At the DFT (PBEsol) level, tetragonal SrHN (space group I4mm, tetragonal) shows a ΔE_f of -0.8 eV/atom. According to r2SCAN meta-GGA, Y2Ni2GeSi (space group P-6m2) (remark: doubtful: it relaxed to a cell whose proportions differ from the given one's by over 8%) has a ΔE_f of -0.8 eV/atom.